Calculated properties

At the HSE06+D3 level, rhombohedral CS14 [R-3m] (pressure: 1.5 GPa) shows a calculated band gap of 3.50 eV. At the HSE level, V4TiC5 [R-3m] (at 1.5 GPa) shows a calculated band gap of 0.00 eV. According to r²SCAN, orthorhombic strontium copper indium sulfide SrCuInS3 [Cmcm] (uniaxially strained by -1% along [001]) has a calculated band gap of 0.84 eV. According to HSE, cubic magnesium zirconium nitride MgZr3N4 [Pm-3m] has a calculated band gap of 0.00 eV. According to r²SCAN, tetragonal intermetallic Mn14CrCo [P4/mmm] has a calculated band gap of 0.00 eV. At the HSE level, trigonal Ge7Si2C3 [P3m1] shows a calculated band gap of 0.00 eV. According to HSE, Hf3Mo2C2N3 [R3m] (at 2.5 GPa) has a calculated band gap of 0.00 eV. Measurements on unstrained CdTe (F-43m) find a band gap of 1.47 eV (direct). According to GGA-PBEsol, rock-salt CdTe [Fm-3m] (+1.5% biaxial (110) strain at constant perpendicular cell length) has a calculated band gap of 0.00 eV. According to LDA+SOC, SeS2 [P-3m1] has a calculated band gap of 0.45 eV. At the GGA-PBEsol level, trigonal magnesium titanium fluoride MgTiF6 [P-31c] (uniaxially strained by -3% along [0001]) shows a calculated band gap of 4.87 eV. According to r2SCAN+rVV10, triclinic calcium lanthanum rhodium silicide CaLa3Rh2Si2 [P1] has a calculated band gap of 0.00 eV. According to HSE, tetragonal intermetallic RhCd3Cu4 [I4/mmm] has a calculated band gap of 0.00 eV. At the HSE level, Cd2ZnSb2 [P3m1] (on the lattice of Mg2ZnSb2) shows a calculated band gap of 0.00 eV. At the HSE level, tetragonal lithium beryllium tin selenide Li2BeSnSe4 [I-4] shows a calculated band gap of 2.89 eV. Experiment gives S (Fddd) a band gap of 2.5 eV. According to HSE06+D3, orthorhombic S [Cmcm] has a calculated band gap of 2.05 eV. According to MN15-L, rhombohedral cadmium lead oxide CdPbO3 [R-3] has a calculated band gap of 0.49 eV.